| crystal | system | method | remark | result |
|---|---|---|---|---|
| amorphous InGaZnO4 (cooled at 270 K/ps) | O atom (bonded to 1 In, 1 Ga and 1 Zn at 1.91 to 2.04 Å), defect-free, quenched sample 3 | r²SCAN | such values missed their lab check; a learned potential made the glass | ¹⁷O quadrupole coupling constant (C_Q) 5.62 MHz; quadrupolar asymmetry parameter η<sub>Q</sub> 0.47 |
| bond scission of adsorbed SiHI<sub>2</sub> that gives SiI<sub>2</sub>* and H* on molybdenum (111) | - | harmonic transition-state theory on RPBE//rev-vdW-DF2 | the path may rise further; only an estimate, as no saddle converged; further bonds break past the saddle | decadic logarithm of the forward rate coefficient in s⁻¹ at 200 °C 12.1; decadic logarithm of the forward rate coefficient in s⁻¹ at 300 °C 12.1; decadic logarithm of the forward rate coefficient in s⁻¹ at 400 °C 12.1; common logarithm of the rate constant of the back reaction in s⁻¹ per site, at 300 °C and unit coverages 8.1 |